Calculated properties

At the transition-state theory on ωB97M-V//r²SCAN+rVV10 level, the reaction O-H* + Ru(EtCp)2 → O-Ru(EtCp)* + EtCpH (Ru(EtCp)2 = bis(ethylcyclopentadienyl)ruthenium) at a full inhibitor layer of trimethoxy(phenyl)silane (bound by SiPh(OMe)3 + H* → SiC8H11O2* + CH4O; 2.1 per nm²) on a-SiO2 (4.1 OH/nm²) (1.45 nm² cell, gas at 10 Pa) (remark: not checked against measurements; one patch of a glass that a learned potential made; the slab has a lower form; with estimated vibrations) shows a log10 of the net rate per site in s⁻¹, ignoring competing reactions (150 °C) of -29.9, a log10 of the net rate per site in s⁻¹, ignoring competing reactions (250 °C) of -24.8 and a log10 of the net rate per site in s⁻¹, ignoring competing reactions (350 °C) of -21.4.

At the transition-state theory on HSE06-D3(BJ)//r²SCAN+rVV10 level, the reaction [C6H6N]* + Mo(MeCp)(CO)2(NO) → [C6H6N]Mo(MeCp)(CO)(NO)* + CO (Mo(MeCp)(CO)2(NO) = dicarbonyl(methylcyclopentadienyl)(nitrosyl)molybdenum) at a full inhibitor layer of aniline (bound by aniline + OH* → C6H6N* + H2O; 4.5 per nm²), less one molecule per cell, on a-Al2O3 (7.2 OH/nm²) (1.11 nm² cell, gas at 10 Pa) (remark: not checked against measurements; an unconfirmed saddle; one patch of a glass that a learned potential made; the slab has a lower form; with estimated vibrations) shows a log10 of the net rate per site in s⁻¹, ignoring competing reactions (150 °C) of -22.1, a log10 of the net rate per site in s⁻¹, ignoring competing reactions (250 °C) of -18.4 and a log10 of the net rate per site in s⁻¹, ignoring competing reactions (350 °C) of -15.8.

At the transition-state theory on r²SCAN+rVV10 level, the reaction Hthd → thd* + H* (by O-H scission; Hthd = 2,2,6,6-tetramethyl-3,5-heptanedione (enol)) on amorphous HfO2 with 6.7 OH per nm² (2.39 nm² cell, gas at 10 Pa) (remark: this method missed its lab check on sticking probabilities; a lower path may exist; an unconfirmed saddle; one patch of a glass that a learned potential made; other bonds change too; the product can fall back, so it assumes a further step that takes 1 s; with estimated vibrations) shows a log10 of the net rate per site in s⁻¹, ignoring competing reactions (150 °C) of 0.8, a log10 of the net rate per site in s⁻¹, ignoring competing reactions (250 °C) of 0.6, a log10 of the net rate per site in s⁻¹, ignoring competing reactions (350 °C) of -1.0 and a log10 of the net rate per site in s⁻¹, ignoring competing reactions (450 °C) of -2.9.

At the transition-state theory on r²SCAN+rVV10 level, the reaction Ru(chd)(CO)2* + H2 → Ru(chd)(CO)(H2)* + CO (with the co-reactant's H-H bond parted) on amorphous Si3N4 with 4.3 NH2 and 4.3 NH per nm², carrying the product of Ru(chd)(CO)3 → Ru(chd)(CO)2* + CO (1.16 nm² cell, gas at 10 Pa) (remark: not checked against measurements; a lower path may exist; its edge-sharing tetrahedra may be unusually reactive; one patch of a glass that a learned potential made; the slab has a lower form; with estimated vibrations) shows a log10 of the net rate per site in s⁻¹, ignoring competing reactions (150 °C) of -14.8, a log10 of the net rate per site in s⁻¹, ignoring competing reactions (250 °C) of -11.3, a log10 of the net rate per site in s⁻¹, ignoring competing reactions (350 °C) of -8.8 and a log10 of the net rate per site in s⁻¹, ignoring competing reactions (450 °C) of -7.1.

At the transition-state theory on optB88-vdW//r²SCAN+rVV10 level, the reaction CHO2* → H* + CO2 at a full inhibitor layer of HCOOH (bound by HCOOH → CHO2* + ½ H2; 7.6 per nm²) on bare Ru(0001) (1.57 nm² cell) (remark: r2SCAN+rVV10 missed its lab check on layers' densities and losses; a higher saddle may lie on the way) shows a log10 of the net rate per site in s⁻¹, ignoring competing reactions (150 °C) of 1.8, a log10 of the net rate per site in s⁻¹, ignoring competing reactions (250 °C) of 3.9, a log10 of the net rate per site in s⁻¹, ignoring competing reactions (350 °C) of 5.4 and a log10 of the net rate per site in s⁻¹, ignoring competing reactions (450 °C) of 6.5.

At the transition-state theory on r²SCAN+rVV10 level, the reaction MoCl5 → MoCl4* + Cl* on clean W(110) (1.13 nm² cell, gas at 10 Pa) (remark: this method missed its lab check on sticking probabilities; a lower, reacted state exists; the product can fall back, so it assumes a further step that takes 1 s) shows a log10 of the net rate per site in s⁻¹, ignoring competing reactions (150 °C) of 2.2, a log10 of the net rate per site in s⁻¹, ignoring competing reactions (250 °C) of 1.9, a log10 of the net rate per site in s⁻¹, ignoring competing reactions (350 °C) of 1.6 and a log10 of the net rate per site in s⁻¹, ignoring competing reactions (450 °C) of 1.4.

According to transition-state theory on optB88-vdW//r²SCAN+rVV10, the reaction toluidine → C7H8N* + H* (by C-H scission; toluidine = p-toluidine) on clean Cu(111) (0.88 nm² cell, gas at 10 Pa) (remark: r2SCAN+rVV10 missed its lab check on sticking probabilities; assumes that the H is carried off) has a log10 of the net rate per site in s⁻¹, ignoring competing reactions (150 °C) of -5.1, a log10 of the net rate per site in s⁻¹, ignoring competing reactions (250 °C) of -4.3, a log10 of the net rate per site in s⁻¹, ignoring competing reactions (350 °C) of -3.7 and a log10 of the net rate per site in s⁻¹, ignoring competing reactions (450 °C) of -3.3.

At the transition-state theory on rev-vdW-DF2//r²SCAN+rVV10 level, the reaction Ru(PhEt)(Et-chd) → Ru(PhEt)* + Et-chd* (Ru(PhEt)(Et-chd) = (1-ethyl-1,4-cyclohexadiene)(ethylbenzene)ruthenium) at a full inhibitor layer of acetylacetone (enol) (bound by Hacac → C5H7O2* + ½ H2; 3.4 per nm²) on clean (100)-oriented TiN surface (1.78 nm² cell, gas at 10 Pa) (remark: not checked against measurements; a surface atom is drawn up, over an unknown barrier; from a constrained structure, not a true saddle; its electronic state is in doubt; the final products' energy is unknown; with estimated vibrations) shows a log10 of the net rate per site in s⁻¹, ignoring competing reactions (150 °C) of -79.5, a log10 of the net rate per site in s⁻¹, ignoring competing reactions (250 °C) of -64.6 and a log10 of the net rate per site in s⁻¹, ignoring competing reactions (350 °C) of -54.4.